According to r2SCAN meta-GGA, Mg₃Rh₃In (R3̄m) has a mean density of states in a window of roughly ±0.4 eV centred on EF of 0.282 states/eV per atom. According to DFT-LDA, a Ta-on-Sn substitution in hexagonal Ti₃Sn (1 out of 6) has a mean density of states in a window of roughly ±0.4 eV centred on EF of 1.277 states/eV per atom. According to r2SCAN meta-GGA, a neutral missing Ru atom (site 1 of 4) in TaNbRu₄Rh₂ (Pmm2) (32-atom simulation cell) has a mean density of states in a window of roughly ±0.4 eV centred on EF of 0.929 states/eV per atom. At the r2SCAN meta-GGA level, a Ta-on-Ti substitution in TiWCoPt (Pmmm) (1 out of 8) shows a mean density of states in a window of roughly ±0.4 eV centred on EF of 0.787 states/eV per atom. At the DFT (PBEsol) level, Hf₃Ti₃VN₇ (R3m) shows a mean density of states in a window of roughly ±0.4 eV centred on EF of 0.430 states/eV per atom. At the DFT (PBEsol) level, a Ge-on-In substitution (11-fold site) in Au₇In₆Sn₂ (R3) (1 out of 12) shows a mean density of states in a window of roughly ±0.4 eV centred on EF of 0.373 states/eV per atom. At the HSE06 hybrid DFT level, a Fe-on-Ni substitution (site 1 of 2) in La₄Ni₃O₈ (I4/mmm) (1 out of 6) shows a mean density of states in a window of roughly ±0.4 eV centred on EF of 0.043 states/eV per atom, a spin polarisation of the electronic states near the Fermi level of 86.03 %, a total spin magnetic moment of the cell of 8 Bohr magnetons and a largest local magnetic moment (spin contribution) of 3.490 Bohr magnetons. At the OFR2 level, a Ca-on-In substitution (6-fold site) in Ni₂In₃ (P3̄m1) (1 out of 18) shows a mean density of states in a window of roughly ±0.4 eV centred on EF of 0.350 states/eV per atom. At the HSE06 hybrid DFT level, a Bi-on-Sn substitution (next to 2 Ge and 2 Sn) in Sn₂Ge₃ (C2) (1 out of 12) shows a mean density of states in a window of roughly ±0.4 eV centred on EF of 0.132 states/eV per atom. At the r2SCAN meta-GGA level, a 2D sheet of HfZrTaSe₆ shows a mean density of states in a window of roughly ±0.4 eV centred on EF of 0.378 states/eV per atom. At the DFT-LDA level, a Li-on-Cu substitution (site 2 of 3) in AuCu₂Sn (Amm2) (x_Li = 12.5%) shows a mean density of states in a window of roughly ±0.4 eV centred on EF of 0.285 states/eV per atom. According to vdW-DF3-opt2, neutral Ga on the Y site in Y₂Ga₃Al₃ (Pmmm) (32-atom simulation cell) has a mean density of states in a window of roughly ±0.4 eV centred on EF of 0.398 states/eV per atom. According to r2SCAN+SOC, AuCu (Pmma) has a mean density of states in a window of roughly ±0.4 eV centred on EF of 0.278 states/eV per atom. According to r2SCAN meta-GGA, a Pd-on-Pt substitution in RhPt₃ (Pm3̄m) (x_Pd = 8.33%) has a mean density of states in a window of roughly ±0.4 eV centred on EF of 1.565 states/eV per atom. According to r2SCAN+rVV10+SOC, an In-on-Sn substitution in RhSn₂ (I4/mcm) (1 out of 16) has a mean density of states in a window of roughly ±0.4 eV centred on EF of 0.363 states/eV per atom. According to HISS, a P-on-N substitution (site 2 of 2) in Ta₅CN₄ (P6̄m2) (1 out of 16) has a mean density of states in a window of roughly ±0.4 eV centred on EF of 0.212 states/eV per atom. At the HSE06 hybrid DFT level, a Se-on-P substitution (site 3 of 3) in In₆N₂P₃Sb (Pm) (1 out of 6) shows a mean density of states in a window of roughly ±0.4 eV centred on EF of 0.112 states/eV per atom. At the OFR2 level, neutral Pd on the Ga site in Ba₂RhPdGa (P4/nmm) (30-atom simulation cell) shows a mean density of states in a window of roughly ±0.4 eV centred on EF of 0.506 states/eV per atom. At the DFT (PBEsol) level, neutral Mg on the Sr site (next to 7 Zn) in Sr₄MgZn₃ (Pmm2) (32-atom simulation cell) shows a mean density of states in a window of roughly ±0.4 eV centred on EF of 0.869 states/eV per atom. At the HSE06 hybrid DFT level, a Zr-on-Sr substitution in Ba₄SrCa₃ (P4/mmm) (1 out of 4) shows a mean density of states in a window of roughly ±0.4 eV centred on EF of 1.306 states/eV per atom. At the HSE06 hybrid DFT level, Fe substituting for Sn in Mn2CoSn (F-43m) (25% Fe) (remark: doubtful: the run may have ended in a false, metastable or unconverged electronic or spin state) shows a mean density of states in a window of roughly ±0.4 eV centred on EF of 0.255 states/eV per atom, a spin polarisation of the electronic states near the Fermi level of -22.75 %, a total spin magnetic moment of the cell of 45.97 Bohr magnetons and a largest local magnetic moment (spin contribution) of 4.694 Bohr magnetons. At the vdW-DF3-opt2 level, Cu₁₂AlGe₃ (Im3̄m) shows a mean density of states in a window of roughly ±0.4 eV centred on EF of 0.311 states/eV per atom. At the r2SCAN+rVV10 level, Ba8Pt3S (R-3m) shows a mean density of states in a window of roughly ±0.4 eV centred on EF of 0.712 states/eV per atom. At the r2SCAN+SOC level, C substituting for B in Mg2Rh5GaB2 (P4/mbm) (1 in 8) shows a mean density of states in a window of roughly ±0.4 eV centred on EF of 0.253 states/eV per atom. According to rev-vdW-DF2, Mg₄PdAg₂ (R3̄m) has a mean density of states in a window of roughly ±0.4 eV centred on EF of 0.315 states/eV per atom. At the r2SCAN meta-GGA level, Se substituting for Br in Cs2TaBrI5 (I4mm) (1 in 4) shows a mean density of states in a window of roughly ±0.4 eV centred on EF of 0.653 states/eV per atom. According to HSE06 hybrid DFT, Pd substituting for Pt (next to 12 Pt) in MgPt7 (Fm-3m) (1 in 28) has a mean density of states in a window of roughly ±0.4 eV centred on EF of 0.837 states/eV per atom. According to vdW-DF3-opt1, V5Al (C2/m) has a mean density of states in a window of roughly ±0.4 eV centred on EF of 1.106 states/eV per atom. According to DFT (PBEsol), a Eu-on-Ga substitution (site 3 of 5) in Ga₅N₃P₂ (R3m) (1 out of 15) (remark: doubtful: the cell's symmetry or starting geometry may have kept it from a lower structure) has a mean density of states in a window of roughly ±0.4 eV centred on EF of 0.251 states/eV per atom and a spin polarisation of the electronic states near the Fermi level of 61.45 %. According to N12, a Hf-on-Nb substitution (14-fold site) in Nb₃N (Pnma) (1 out of 24) has a mean density of states in a window of roughly ±0.4 eV centred on EF of 0.575 states/eV per atom. According to r2SCAN meta-GGA, Bi substituting for Ir (site 1 of 2) in Ir2Si (Pnma) (1 in 16) has a mean density of states in a window of roughly ±0.4 eV centred on EF of 0.498 states/eV per atom. According to OFR2, D022 VAl₃ has a mean density of states in a window of roughly ±0.4 eV centred on EF of 0.271 states/eV per atom.